Computed values

HfSSe [P21/m, No. 11], atomically thin sheet, 3 layers; PBE+D3(BJ) (remark: doubtful: the result may have an error that comes from the set-up or the analysis); mean electron effective mass: 0.39 m_e
NaNCO [Cm, No. 8]; r²SCAN; mean electron effective mass: 0.64 m_e
germanane (germanium monohydride) [P-3m1, No. 164], atomically thin sheet, 1 layer; r2SCAN+rVV10; mean electron effective mass: 0.07 m_e
Li2Zn2AsP [P-4m2]; RPBE; mean electron effective mass: 0.08 m_e
FeLiF4 [Cmmm, No. 65]; GGA-PBE (remark: not the ground state; doubtful); mean electron effective mass: 5.71 m_e
HfSn2S6 [C2/m]; LDA (remark: doubtful: the gap is so narrow that the bands may be inverted); mean electron effective mass: 0.69 m_e
KRb2AsCl5F [I4mm, No. 107]; r²SCAN; mean electron effective mass: 0.99 m_e
Sc2In3AlN6 [C2/m]; GGA-PBEsol; mean electron effective mass: 0.22 m_e
2H-WTe2 [P63/mmc], sheet, 1 layer; rev-vdW-DF2; mean electron effective mass: 0.31 m_e
Al2GaInSb4 [I-42m, No. 121]; GGA-PBEsol (remark: doubtful); mean electron effective mass: 0.12 m_e
P2Se3 (diphosphorus triselenide) [C2/m, No. 12]; PBEsol+D3(BJ) (remark: doubtful: the gap is so narrow that the bands may be inverted); mean electron effective mass: 0.23 m_e
InTe [R3m], sheet, 1 layer; r²SCAN; mean electron effective mass: 0.35 m_e
YIn2Ga3N6 [P31m]; rev-vdW-DF2; mean electron effective mass: 0.15 m_e
TiHf4S10 [C2/m, No. 12], atomically thin sheet, 1 layer; LDA; mean electron effective mass: 0.53 m_e
Mg2Cd2HgTe5 [C2]; vdW-DF-cx; mean electron effective mass: 0.10 m_e
YAlO3 (yttrium monoaluminate) [R32, No. 155]; rSCAN; mean electron effective mass: 0.53 m_e
MoW2S5Se [Cm, No. 8]; GGA-PBE (remark: doubtful); mean electron effective mass: 0.58 m_e
Zn4Si3GeN8 [P1, No. 1]; GGA-PBEsol; mean electron effective mass: 0.30 m_e
InAlZnSe4 [I-4, No. 82]; LDA; mean electron effective mass: 0.13 m_e
Bi2Pb2Sr2AsCl3 [Cm, No. 8]; GGA-PBE (remark: doubtful: the gap is so narrow that the bands may be inverted); mean electron effective mass: 0.22 m_e
CoFeCdSb2P6O24 [R3, No. 146]; PBE+U; mean electron effective mass: 3.71 m_e
Al2GaInO6 [R3, No. 146]; LDA; mean electron effective mass: 0.33 m_e
Hf3ZrSn4S16 [P2/m]; GGA-PBEsol (remark: doubtful: the result may have an error that comes from the set-up or the analysis); mean electron effective mass: 0.27 m_e
W2SSe3 [P21/m], sheet, 1 layer; PBE+D3(BJ) (remark: doubtful); mean electron effective mass: 0.48 m_e